1. BeBrCl in Ima2, +2% uniaxial strain along [001]: r2SCAN+D3(BJ) theoretical band gap 6.43 eV
2. beta-MnO2 in P42/mnm, +2.25% shear strain between [100] and [001]: GGA-PBEsol theoretical band gap 0.00 eV [expt.: unstrained MnO2 (β, P42/mnm): band gap = 0.26 eV]
3. GeSnTe₄ in P3̄m1, #164: vdW-DF-C09 theoretical band gap 0.00 eV
4. HgS₃SeZn₃ in Pm, #6: GGA-PBE theoretical band gap 0.81 eV